{"formula": "Al5P2As3", "sg": "I-4m2", "xc": "r2SCAN", "volume [Å³/atom]": 21.9}
{"formula": "monoclinic LiTa2NbO8", "sg": "C2", "xc": "rev-vdW-DF2", "calculated band gap [eV]": 3.28}
{"formula": "Rb2BaSn2Te4", "sg": "C2/m", "xc": "DD-RSH-CAM", "calculated band gap [eV]": 1.21}
{"formula": "tetragonal LaCoAl5", "sg": "P4/mmm", "case": "under 6 GPa", "xc": "optB88-vdW", "density of states within about 0.2 eV of the Fermi level [states/eV per atom]": 0.259}
{"formula": "monoclinic Rb2YScSe4", "sg": "P2/m", "case": "under uniaxial strain of -1.2% in the [001] direction", "xc": "PBEsol", "static dielectric constant": 14.1}
{"formula": "rhombohedral CaTiO3 (calcium titanate)", "sg": "R-3", "case": "lattice parameters set to CaZrO3 values", "xc": "PBEsol", "lowest optical phonon at the zone centre (negative if imaginary) [cm⁻¹]": 155.8, "mean electronic relative permittivity": 4.648, "long-wavelength refractive index (mean over directions)": 2.156, "birefringence (extraordinary less ordinary index)": -0.298, "experiment": "unstrained CaTiO3 (Pnma): electronic permittivity = 6 (300 K), refractive index = 2.35 (average index); unstrained CaTiO3 (perovskite, Pnma): size of the birefringence = 0.017 (at 589 nm)"}
{"formula": "TlPbI3", "sg": "R-3", "xc": "HSE06", "remark": "doubtful", "electron effective mass [m_e]": 0.62}
{"formula": "rhombohedral ordered Ba0.8Sr0.2Te", "sg": "R-3m", "case": "under uniaxial strain of +2.4% in the [0001] direction", "xc": "B3PW91", "calculated band gap [eV]": 2.77}